Computed values

1. Rb2AsOF5 [I4mm]: r2SCAN electron band mass 0.83 m₀
2. Rh₂Ti [#65], (010) slab, thickness t = 11.8 Å: PET-OMAD-S (machine-learned potential) γ_surf 2.37 J m⁻²
3. CoZrScGe₂ [#12], neutral Co antisite on the Sc site, 30-atom supercell, elemental reference states: PBEsol E_form 3.02 eV
4. SnNiFeO₄ [#74], substitutional Cu on the Fe site, substituted fraction x = 1/4: r2SCAN+rVV10 substitution energy 0.75 eV
5. PtAu3 [C2/m]: r2SCAN lattice parameter a 5.898 Å, cell parameter along the b axis 5.898 Å, unit-cell edge length c 8.318 Å
6. Sn₆SSe₅ [#12], (010) slab, thickness t = 12.6 Å: r2SCAN nearest-neighbor distance averaged over all atoms 2.737 Å, separation of the film's two opposite outermost atomic planes 11.19 Å, shortest interatomic distance d_min 2.639 Å
7. ZnLaCa [#107], (110) slab, thickness t = 10.2 Å: r2SCAN+SOC calculated E_gap 0.00 eV
8. MgLa3In12 [P4/mmm], Hf substituting for La (site 1 of 2), 1 in 6: r2SCAN electronic DOS in a window of about ±0.4 eV centered on the Fermi energy 0.437 states/eV per atom